Formula & Space group & Case & Theory & Result \\
\hline
PbFCl-type ZrOS & - & -2% uniaxial strain parallel to [110] & PBE0 & theoretical minimum direct energy gap 2.172 eV \\
Ga2AlN3 & No. 156 & +1.2% uniaxial strain parallel to [11-20] & DFT-LDA & cell length a 3.130 angstrom; lattice parameter c 15.21 angstrom; density ρ 5.320 g cm⁻³; mean distance to the closest neighbouring atom 1.904 angstrom; shortest Ga–neighbor distance in the first coordination shell 1.919 angstrom; maximum distance from Ga to its first-shell neighbors 1.943 angstrom \\